First-principles data

OH-terminated α-cristobalite SiO2(101) with 4.9 single Si-OH groups per nm², band of the Si-O stretch of O bonded to In and Si (one mode per cell) at the reacting site after the step In-O-H* + HfCl4 → In-O-HfCl3* + HCl (earlier: InMe3 binds at O-H and loses Me as CH4, then H2O replaces the grafted group's Me with OH, releasing CH4 (twice)), 1.6 nm² surface cell
functional: PBEsol
remark: not checked against measurements; another conformer than in r2SCAN+rVV10; the product may have lower forms; rough, from few k-points
integrated IR absorption intensity per cell, summed over both in-plane polarisations: 110 km/mol

NH2/H-terminated AlN(10-10) (one NH2 on each surface Al, one H on each surface N), band of the antisymmetric N-H stretch of weakly hydrogen-bonded NH2 bonded to Al (4 modes per cell) at the reacting site after the step N-H* + MoO2Cl2 → N-MoO2Cl* + HCl, 0.9 nm² surface cell
functional: r²SCAN+rVV10
remark: not checked against measurements; the product may have lower forms
IIR per cell (E ⊥ surface): 5.6 km/mol

amorphous InGaZnO4 with 6.9 OH per nm², band of the scissor of SiH2 bonded to two O (mixed with the Si-O stretch of O bonded to Ga and Si; one mode per cell) at the reacting site after the step O-SiH3* + H2O → O-SiH2(OH)* + H2 (earlier: SiH3(NiPr2) binds at O-H and loses NiPr2 as HNiPr2), 1.2 nm² cell
functional: r²SCAN+rVV10
remark: not checked against measurements; one small patch, and a learned potential made the glass; the product may have lower forms
IIR per cell (E ⊥ surface): 11 km/mol

bare W(110), band of the antisymmetric C-H stretch of CH3 bonded to C (2 modes per cell) at the reacting site after the step EtSH → SEt* + H* (EtSH dissociates at a bond to H), 1.1 nm² cell
functional: PBEsol
remark: not checked against measurements; the product may have lower forms
IIR per cell (E ⊥ surface): 2.7 km/mol

(-111) facet of monoclinic HfO2 hydroxylated to 2.3 terminal and 2.3 bridging OH sites per nm², band of the O-H stretch of hydrogen-bonded OH bonded to two Hf (the higher in wavenumber of 2 such; one mode per cell) at the reacting site after the step O-H* + SiCl4 → O-SiCl3* + HCl, 1.3 nm² surface cell
functional: PBEsol
remark: not checked against measurements; the product may have lower forms
IIR per cell (E ⊥ surface): 46 km/mol

clean (2 × 1) Si(001) surface, band of the Ge-Si stretch of SiH2 bonded to Cl and Ge (mixed with the motion of the slab's own bonds; one mode per cell) at the reacting site after the step SiH3Cl(g) → SiH2Cl* + H* (at the two atoms of one dimer (bare Si and bare Ge)), 2.4 nm² surface cell
functional: rev-vdW-DF2
remark: not checked against measurements; the product may have lower forms
IIR per cell (E ⊥ surface): 0.1 km/mol

hydroxylated α-Al2O3(0001), with 15.3 bridging OH per nm², band of the Al-O stretch of O bonded to two Al and Ru (mixed with the bend of CH bonded to two C and Ru; one mode per cell) at the reacting site after the step O-H* + Ru(EtCp)2 → O-Ru(EtCp)* + EtCpH, 1.4 nm² cell
functional: PBEsol
remark: not checked against measurements; the product may have lower forms; rough, from few k-points
integrated IR absorption intensity per cell, summed over both in-plane polarisations: 200 km/mol

Mo(110) with no preadsorbed species, band of the bend of CH bonded to two C and two Mo (the 7th highest in wavenumber of 7 such; 3 modes per cell) at the reacting site before the step C5H5* + H* → CpH (earlier: CpH dissociates at a bond to H), 1.1 nm² surface cell
functional: rev-vdW-DF2
remark: not checked against measurements
IIR per cell (E ⊥ surface): 4.2 km/mol

Ru(0001) covered by a quarter monolayer of hcp-hollow O in a (2×2) structure, band of the skeletal bend at N bonded to two C and two Ru (mixed with the symmetric Ru-N stretch of N bonded to two C and two Ru; the higher in wavenumber of 2 such; one mode per cell) at the reacting site after the step Hf(NMe2)4 → Hf(NMe2)3* + NMe2*, 1.0 nm² surface cell
functional: rev-vdW-DF2
remark: not checked against measurements; the product may have lower forms
IIR per cell (E ⊥ surface): 0.2 km/mol

Rh(111) with no preadsorbed species, band of the antisymmetric deformation of CH3 bonded to Al and Rh (mixed with the antisymmetric deformation of CH3 bonded to Al; the higher in wavenumber of 2 such; one mode per cell) at the reacting site before the step Cl* + AlMe2* → AlMe2Cl (earlier: AlMe2Cl monomer dissociates at its bond to Cl), 1.0 nm² surface cell
functional: r²SCAN+rVV10
remark: not checked against measurements
IIR per cell (E ⊥ surface): 0.0 km/mol

β-Si3N4(0001) with 6.0 NH2 and 6.0 NH per nm², band of the Si-N stretch of NH2 bonded to Si (mixed with the Si-N stretch of NH2 bonded to Hf and Si; 2 modes per cell) at the reacting site before the step N-HfCl2(NH2)* + NH3 → N-HfCl(NH2)2* + HCl (earlier: HfCl4 binds at N-H and loses Cl as HCl, then NH3 replaces the grafted group's Cl with NH2, releasing HCl), 1.5 nm² cell
functional: PBEsol
remark: not checked against measurements; less sure, as it couples to atoms that were held
IIR per cell (E ⊥ surface): 28 km/mol

Al(111) with no preadsorbed species, band of the antisymmetric deformation of CH3 bonded to C (5 modes per cell) at the reacting site after the step Ru(dmbd)(CO)3 → Ru(dmbd)(CO)2* + CO* (dmbd = 2,3-dimethylbutadiene), 1.1 nm² surface cell
functional: r²SCAN+rVV10
remark: not checked against measurements; the product may have lower forms
IIR per cell (E ⊥ surface): 12 km/mol

hexagonal La2O3(0001) hydroxylated to 10.0 OH groups per nm², band of the Hf-O stretch of O bonded to Hf and three La (mixed with the La-O stretch of O bonded to Hf and three La; one mode per cell) at the reacting site after the step O-H* + HfCl4 → O-HfCl3* + HCl, 1.2 nm² surface cell
functional: PBEsol
remark: not checked against measurements; one of several forms of this termination; the product may have lower forms
IIR per cell (E ⊥ surface): 86 km/mol

bare Co(0001), band of the C-H stretch of CH bonded to two C and two Co (one mode per cell) at the reacting site after the step aniline → NHPh* + H* (aniline dissociates at a bond to H), 0.8 nm² cell
functional: PBEsol
remark: not checked against measurements; the product may have lower forms
IIR per cell (E ⊥ surface): 0.1 km/mol

Ir(111) with no preadsorbed species, band of the C-C stretch of CH2 bonded to C and Ir (one mode per cell) at the reacting site after the step Ru(EtCp)2 → C14H17Ru* + H* (Ru(EtCp)2 dissociates at a C-H bond of an ethyl's CH3), 1.0 nm² surface cell
functional: r²SCAN+rVV10
remark: not checked against measurements; the product may have lower forms
IIR per cell (E ⊥ surface): 0.3 km/mol

otherwise H-saturated Ge(110) surface, band of the bend of GeH bonded to three Ge (4 modes per cell) beside the reacting site before the step H2S(g) → SH* + H* (at two bonded surface atoms (bare Ge and bare Ge)), 1.4 nm² surface cell
functional: PBEsol
remark: not checked against measurements
IIR per cell (E ⊥ surface): 1.9 km/mol

diamond(111), with one H on each top C atom, band of the rock of CH3 bonded to N (mixed with the antisymmetric N-C stretch of CH3 bonded to N; the 3rd highest in wavenumber of 4 such; 6 modes per cell) at the reacting site after the step C-H* + Hf(NMe2)4 → C-Hf(NMe2)3* + HNMe2, 0.9 nm² cell
functional: rev-vdW-DF2
remark: not checked against measurements; the product may have lower forms
IIR per cell (E ⊥ surface): 1.1 km/mol